Computed values

We ran rev-vdW-DF2 on ZrF3/D0_23-ZrAl3(110) (Al-terminated) (remark: this method missed its lab check on binding energies) and found that its harmonic free energy of adsorption at 10 Pa (200 °C) is -1.31 eV, its harmonic free energy of adsorption at 10 Pa (300 °C) is -1.03 eV and its harmonic free energy of adsorption at 10 Pa (400 °C) is -0.76 eV.

When AlF3/RuAl(110) with mixed Al/Ru termination is calculated with r2SCAN+rVV10//rev-vdW-DF2 (remark: the same calculation in rev-vdW-DF2 missed its lab check on binding energies; the slab's lower magnetic state isn't used), the harmonic free energy of adsorption at 10 Pa (200 °C) is -0.71 eV, the harmonic free energy of adsorption at 10 Pa (300 °C) is -0.47 eV and the harmonic free energy of adsorption at 10 Pa (400 °C) is -0.23 eV.

We ran r2SCAN+rVV10//rev-vdW-DF2 on Al(iPr-amd)(C2H5)2 adsorbed on Al/Cu-terminated η2-CuAl(001) (axes b < c < a) (iPr-amd: N,N'-diisopropylacetamidinate) (remark: the same calculation in rev-vdW-DF2 missed its lab check on binding energies; some starts fell apart, so it may be short-lived) and found that its harmonic free energy of adsorption at 10 Pa (200 °C) is 0.49 eV, its harmonic free energy of adsorption at 10 Pa (300 °C) is 0.88 eV and its harmonic free energy of adsorption at 10 Pa (400 °C) is 1.25 eV.

We ran rev-vdW-DF2 on Hacac adsorbed on Ni/Si-terminated NiSi(010) (axes b < a < c) (Hacac: acetylacetone (enol)) (remark: this method missed its lab check on binding energies) and found that its harmonic free energy of adsorption at 10 Pa (200 °C) is -0.73 eV, its harmonic free energy of adsorption at 10 Pa (300 °C) is -0.41 eV and its harmonic free energy of adsorption at 10 Pa (400 °C) is -0.09 eV.

When SiCl2I2 adsorbate on Mo5Si3(110), Si-terminated is calculated with optB88-vdW//rev-vdW-DF2 (remark: the same calculation in rev-vdW-DF2 missed its lab check on binding energies), the harmonic free energy of adsorption at 10 Pa (200 °C) is 0.48 eV, the harmonic free energy of adsorption at 10 Pa (300 °C) is 0.74 eV and the harmonic free energy of adsorption at 10 Pa (400 °C) is 1.00 eV.

We ran r2SCAN+rVV10//rev-vdW-DF2 on AlI adsorbate on Ni2Al3(10-11), Al-terminated (remark: the same calculation in rev-vdW-DF2 missed its lab check on binding energies) and found that its harmonic free energy of adsorption at 10 Pa (200 °C) is -1.48 eV, its harmonic free energy of adsorption at 10 Pa (300 °C) is -1.23 eV and its harmonic free energy of adsorption at 10 Pa (400 °C) is -0.99 eV.

When BF3 adsorbed on the Ir(100) surface is calculated with rev-vdW-DF2 (remark: this method missed its lab check on binding energies), the harmonic free energy of adsorption at 10 Pa (200 °C) is 0.83 eV, the harmonic free energy of adsorption at 10 Pa (300 °C) is 1.03 eV and the harmonic free energy of adsorption at 10 Pa (400 °C) is 1.23 eV.

When Al(Me-amd)(CH3)2 adsorbed on Al-terminated θ-CuAl2(001) (Me-amd: N,N'-dimethylacetamidinate) is calculated with optB88-vdW//rev-vdW-DF2 (remark: the same calculation in rev-vdW-DF2 missed its lab check on binding energies; some starts fell apart, so it may be short-lived), the harmonic free energy of adsorption at 10 Pa (200 °C) is -0.23 eV and the harmonic free energy of adsorption at 10 Pa (300 °C) is 0.13 eV.

We ran RPBE//rev-vdW-DF2 on AlH2(N(CH3)2) adsorbed on Al-terminated NiAl(100) (remark: the same calculation in rev-vdW-DF2 missed its lab check on binding energies) and found that its harmonic free energy of adsorption at 10 Pa (200 °C) is -0.57 eV, its harmonic free energy of adsorption at 10 Pa (300 °C) is -0.28 eV and its harmonic free energy of adsorption at 10 Pa (400 °C) is 0.02 eV.